First-principles data

When Os2B3 in P6_3/mmc (temperature: 1600) is calculated with PET-MAD, by classical dynamics at 300 K, the linear thermal expansion at 300 K in dynamics under a universal potential is 6.4 10⁻⁶/K.

When Zr3O3N2 in P-1 (temperature: 1200) is calculated with PET-MAD, by classical dynamics at 300 K, the linear thermal expansion at 300 K in dynamics under a universal potential is 4.9 10⁻⁶/K.

We ran PET-MAD, by classical dynamics at 300 K on Ni4Ga3Ge4 in R-3m (temperature: 1200) and found that its linear thermal expansion at 300 K in dynamics under a universal potential is 17.2 10⁻⁶/K.

When α-ThSi2-type LaSi2 in I41/amd (temperature: 1200) is calculated with PET-MAD, by classical dynamics at 300 K, the linear thermal expansion at 300 K in dynamics under a universal potential is 17.3 10⁻⁶/K.